DFT (r2SCAN) predicts that Mg₂Pt₉Ga intermetallic (P4/mmm) has a R(450 nm) of 64 %, a R(550 nm) of 65 %, a R(633 nm) of 57 % and a R(650 nm) of 57 %.